| formula | symmetry | functional | cell volume per atom [Å^3/atom] |
|---|---|---|---|
| monoclinic PtPd3As | C2/m, monoclinic | DFT-r2SCAN | 16.1 |
| cubic CsKSiH6 | F-43m, cubic | PET-OMat-S (machine-learned potential) | 15.9 |